the gas-phase ion-pair formation e⁻ + MoO2Cl(OtBu) → MoO2Cl⁻ + OtBu⁺ (rearranged) + e⁻ by PBE0-D3(BJ)//ωB97X-D3(BJ) (remark: not checked against measurements; a ground state's spin is unsure) -> thermodynamic energy threshold E_thr at 0 K 7.71 eV
Ir(CH2CHCH2)3* → Ir(CH2CHCH2)2* + CH2CHCH2* on Al/Ir-terminated IrAl(110) by optB88-vdW//rev-vdW-DF2 (remark: the same calculation in rev-vdW-DF2 missed its lab check; only an estimate, as no saddle converged) -> Ea from the adsorbed reactant 0.76 eV, transition-state energy relative to the gas-phase reactant 0.00 eV
polar o-HfO2 with 12.5% of the cations replaced by Ti, (001) film at +2% biaxial strain, one quasi-random Hf28Ti4O64 cell, single domain, axis 1 the long one and 3 along the polarization as counted from fluorite by DFT-LDA (remark: not checked against measurements) -> piezoelectric strain coefficient d33,f of a clamped thin film, normal to the film plane -8.31 pm/V
He + F system (two neutral atoms in free space), lowest electronic state found, spin-unrestricted by scalar-relativistic r2SCAN -> expectation value of the total spin-squared operator S² at r = 0.05 Å 0.75, expectation value of the total spin-squared operator S² at r = 0.07 Å 0.75, expectation value of the total spin-squared operator S² at r = 0.1 Å 0.75, expectation value of the total spin-squared operator S² at r = 0.125 Å 0.75, expectation value of the total spin-squared operator S² at r = 0.15 Å 0.75, expectation value of the total spin-squared operator S² at r = 0.2 Å 0.75
InGaZnO4 in the amorphous phase, Zn atom (bonded to 4 O; 2.07 Å from the defect) at an O vacancy (charge +2; the missing O was bonded to 1 Ga and 3 Zn; nearest metals Zn at 2.1 Å, Zn at 2.1 Å, Ga at 2.1 Å, Zn at 2.3 Å and Ga at 3.1 Å) by LAK on r2SCAN geometries (remark: such values missed their lab check; a learned potential made the glass; the sign means little, as η is near 1) -> ⁶⁷Zn quadrupolar coupling constant C_Q -22.8 MHz
single P_Rh defect on a site 2.2 Å under the stepped (211) surface of Rh by RPBE on rescaled rev-vdW-DF2 geometries (remark: the same calculation in rev-vdW-DF2 missed its lab check on pure metals) -> substitution energy of P for Rh (P referenced to gas-phase PH3 minus 3/2 H2, Rh to solid Rh) -0.39 eV, energy change on moving the impurity to this site from an equivalent site 4.5 Å below the surface -0.50 eV
amorphous InGaZnO_x (In/Ga/Zn molar ratio 3/1/2), O atom (bonded to 2 In and 1 Zn; to 2 In, 1 Ga and 1 Zn without the defect; 1.69 Å from the defect) at an O vacancy (charge +2; the missing O was bonded to 2 In and 2 Zn; nearest metals Zn at 1.9 Å, In at 2.2 Å, In at 2.3 Å, Zn at 2.5 Å and In at 3.6 Å) by r2SCAN meta-GGA (remark: not checked against measurements; a learned potential made the glass; without the cell's charged background, about 0.2 eV higher per unit of positive charge; with the core hole its sign may differ) -> initial-state O 1s core-level shift (CLS) from the mean O binding energy in the defect-free film 0.02 eV, O 1s BE shift (initial state only, same atom, defective minus pristine) 0.47 eV
a free-standing (-201) film of 6 cation layers cut from β (C2/m) Ga2O3, indexed on a 12.2 × 3.0 × 5.8 Å cell, 2×1 cell, with 4 HF taken up on each face per 45 Å² cell by one-shot HSE06 on r2SCAN+rVV10 orbitals and geometries (remark: not checked against measurements; sensitive to the arrangement of H; the k-mesh can miss a band edge) -> bulk-referenced electron affinity (average of the two surfaces) 3.55 eV
dissociative ionization of gas-phase RhOBr2 by electron impact to give RhBr2⁺ + O + 2e⁻ by CCSD(T)//ωB97X-D3(BJ) (remark: not checked against measurements; some of this molecule's thresholds have a large triples correction; a ground state's spin is unsure) -> thermodynamic energy threshold E_thr at 0 K 13.29 eV
elementary step SiH2I2* → SiHI2* + H* on the Si-terminated (011) surface of IrSi (axes b < a < c) by optB88-vdW//rev-vdW-DF2 (remark: the same calculation in rev-vdW-DF2 missed its lab check; it probably has a faster way to split) -> Ea from the adsorbed reactant 0.07 eV, transition-state energy relative to the gas-phase reactant -0.72 eV
formation of SiClF* and an adsorbed fluorine atom from SiClF2* on silicon-terminated C49-type TiSi2(021) (Miller indices for a < c < b) by RPBE//rev-vdW-DF2 (remark: not checked against measurements) -> reaction energy with each species adsorbed separately 0.10 eV
tetragonal (P42/nmc) ZrO2 with Gd on 6.25% of the cation sites, Ga on 6.25% of the cation sites and compensating vacancies on 3.12% of the O sites, stress-free, one quasi-random Zr28Gd2Ga2O62 cell by HSE06 on r2SCAN+rVV10 geometries (remark: not checked against measurements; 4f levels left out) -> calculated bandgap energy (counting any defect levels) 5.51 eV
elementary step CH2CCHCCH2* → CH2CCHCCH* + H* on the Si-terminated (011) surface of PtSi (axes b < a < c) by r2SCAN+rVV10//rev-vdW-DF2 (remark: not checked against measurements) -> reaction energy with each species adsorbed separately -0.28 eV
polar orthorhombic (Pca21) ZrO2 with Cr on 6.25% of the cation sites and compensating vacancies on 1.56% of the O sites, stress-free, one quasi-random Zr30Cr2O63 cell, uniform polarization reversal through the tetragonal structure by DFT (PBEsol) (remark: not checked against measurements) -> energy barrier for polarization reversal 64.1 meV per formula unit, energy difference between the reversed and initial states at fixed dopant positions 28.1 meV per formula unit, spontaneous polarization Ps (half the switched charge along c) 47.5 μC/cm2
4H-SiC (P63mc), vacancy of C next to interstitial H, in its lowest form at each charge by HSE06 hybrid DFT (remark: not checked against measurements) -> variation in defect formation energy with Fermi level at the top of the valence band, charge state +3, isotropic volume change of -1.5% 71 meV, variation in defect formation energy with Fermi level at the top of the valence band, charge state +3, isotropic volume change of +1.5% -77 meV, ΔE_form (-2% biaxial strain, (001) plane, q = +3, EF at VBM) 320 meV, ΔE_form (+2% biaxial strain, (001) plane, q = +3, EF at VBM) 73 meV, change in defect formation energy at -1% strain under uniaxial stress along [100] for charge state +3, most favorable orientation, Fermi level at the VBM 208 meV, change in defect formation energy at +1% strain under uniaxial stress along [100] for charge state +3, most favorable orientation, Fermi level at the VBM 62 meV
stack of monoclinic HfO2(010) between TiN(001) electrodes with 7.5 more O per nm², interface 2 by LAK (remark: one small model of the interface; the same calculation in HSE06 failed its lab check on electron barriers) -> ΦB,p at the metal/oxide interface 2.76 eV